With r²SCAN, we obtain for SrFe2Al3 in Cmcm an average Bader charge of Sr of 1.30 e, an average Bader charge of Fe of -1.41 e and an average Bader charge of Al of 0.51 e.
With r²SCAN, we obtain for Ti13Se24 in P-1 an average Bader charge of Ti of 1.68 e and an average Bader charge of Se of -0.91 e.
With r2SCAN+rVV10, we obtain for Nb2Se2IBr in Imm2 an average Bader charge of Nb of 1.34 e, an average Bader charge of Se of -0.78 e, an average Bader charge of I of -0.49 e and an average Bader charge of Br of -0.62 e.
With r²SCAN, we obtain for CsTlTiF₆ (cesium thallium titanium fluoride) in P312 an average Bader charge of Cs of 0.95 e, an average Bader charge of Tl of 0.90 e, an average Bader charge of Ti of 2.54 e and an average Bader charge of F of -0.73 e.
Calculations on PrFe₄B₄ (praseodymium iron boride) in P4₂/n with r²SCAN yield an average Bader charge of Pr of 1.61 e, an average Bader charge of Fe of 0.29 e and an average Bader charge of B of -0.69 e.
With r²SCAN, we obtain for CaLa2Ru in C2/m an average Bader charge of Ca of 1.06 e, an average Bader charge of La of 0.60 e and an average Bader charge of Ru of -2.24 e.
With r²SCAN, we obtain for GdZn₂ intermetallic in Imma an average Bader charge of Gd of 1.40 e and an average Bader charge of Zn of -0.70 e.
Calculations on La₂MgPdO₆ (lanthanum magnesium palladium oxide) in R3̄ with r²SCAN yield an average Bader charge of La of 2.15 e, an average Bader charge of Mg of 1.76 e, an average Bader charge of Pd of 1.48 e and an average Bader charge of O of -1.26 e.
Calculations on BiIBr₄ in C2/c with r2SCAN+rVV10 yield an average Bader charge of Bi of 1.52 e, an average Bader charge of I of 0.20 e and an average Bader charge of Br of -0.43 e.
Calculations on ordered SrGa₃.₅Al₀.₅ in P4̄m2 with r²SCAN yield an average Bader charge of Sr of 1.37 e, an average Bader charge of Ga of -0.52 e and an average Bader charge of Al of 0.91 e.
Calculations on SrPb5Br12 in C2/m with r2SCAN+rVV10 yield an average Bader charge of Sr of 1.58 e, an average Bader charge of Pb of 1.20 e and an average Bader charge of Br of -0.63 e.
With r²SCAN, we obtain for Ni₃Zn₇ intermetallic in C2/m an average Bader charge of Ni of -0.29 e and an average Bader charge of Zn of 0.12 e.
With r²SCAN, we obtain for YbTiSbO₆ in P312 an average Bader charge of Yb of 2.28 e, an average Bader charge of Ti of 2.36 e, an average Bader charge of Sb of 3.08 e and an average Bader charge of O of -1.29 e.
With r2SCAN+rVV10, we obtain for Cs2TiI5Br in I4mm an average Bader charge of Cs of 0.84 e, an average Bader charge of Ti of 1.79 e, an average Bader charge of I of -0.57 e and an average Bader charge of Br of -0.62 e.
Calculations on BiSnSe (bismuth tin selenide) in P3m1 with r2SCAN+rVV10 yield an average Bader charge of Bi of 0.05 e, an average Bader charge of Sn of 0.80 e and an average Bader charge of Se of -0.86 e.
Calculations on KGeI₂Cl in P2₁/m with r2SCAN+rVV10 yield an average Bader charge of K of 0.85 e, an average Bader charge of Ge of 0.91 e, an average Bader charge of I of -0.55 e and an average Bader charge of Cl of -0.65 e.